DFT-PBEsol run on HgCd4S5 (Imm2) finished: formation energy from the elements = -0.6 eV/atom
Stillinger-Weber (force field) run on ZnCdSe2 (R3m) finished: atomic volume = 25 Å3/atom
DFT-PBEsol run on MoWSe6, 2D sheet finished: E_vac − EF = 4.9 eV
SevenNet-l3i5 (machine-learned potential) run on Ni2CoMnB4 (Pm) finished: min. optical phonon freq. at Γ (imag. as negative) = 151.6 cm⁻¹